Within r2SCAN+SOC, GaPd6Te in P4/mmm, #123 is found to have a volume of 15.7 Å³/atom.
KGdSeS in P2/m, #10 was studied in HSE (remark: without LO-TO splitting), where its highest zone-center phonon equals 242 cm-1.
ordered Cd0.5Zn0.5Se0.25Te0.75 in P-4m2, #115 was studied in mBJ, where its electron effective mass equals 0.15 m_e.
Within SevenNet-l3i5 (machine-learned potential), TaZrSe2 in P6_3/mmc, #194 is found to have a shear modulus (Hill average) of 30.67 GPa, a Young's modulus (Hill average) of 83.73 GPa, an elastic constant C11 of 171.3 GPa, an elastic constant C12 of 74.98 GPa, an elastic constant C13 of 37.41 GPa and an elastic constant C33 of 302.3 GPa.